Simulation summary

| Crystal | Space group | System | Theory | Remark | Result | experiment |
|---|---|---|---|---|---|---|
| NaCuS2 | C2/m | - | r²SCAN | - | ΔHf -0.61 eV per atom | - |
| NaLaTi2O6 | R32 | - | r²SCAN | no self-trapped carrier was found | stabilization energy due to electron self-trapping 0.00 eV | - |
| MoSiO2(PO4) | P21/c | neutral molybdenum vacancy (V_Mo) | r2SCAN+U+rVV10 | - | total magnetic moment change ΔM upon vacancy formation 0.00 μ_B | - |
| CuAlSi2N4 | I-4 | - | r²SCAN | - | volume per atom 9.8 Å3/atom | - |
| LiCu3Zr2O6 | P63/mcm | - | HSE | - | computed Eg 3.56 eV | - |
| monoclinic GaAlO3 | - | - | HSE06 with spin-orbit coupling where it matters, at 300 K | - | electron density-of-states effective mass (HSE06) 0.35 m₀ | - |
| Rb3MnRh2Sn4O14 | P-1 | - | r²SCAN | - | shear modulus G 30 GPa; Young's modulus E 78 GPa | - |
| Be2NiAl2GeO8 | P21/c | - | r2SCAN+U | - | volume per atom 8.5 Å3/atom | - |
| ZnInGaO4 | P2/m | - | HSE | - | computed Eg 3.01 eV | ZnInGaO4 (R-3m): band gap = 3.5 eV (single crystal) |
| Sc5Ta2N5 | I4/mmm | - | r²SCAN | - | incompressibility 199 GPa | - |
| TiV9O25 | P-1 | - | HSE | - | density ρ 3.06 g/cm3; formation energy with respect to competing phases 63 meV/atom | - |
| CaY4AgAlBi | Ima2 | - | r²SCAN | - | incompressibility 54 GPa | - |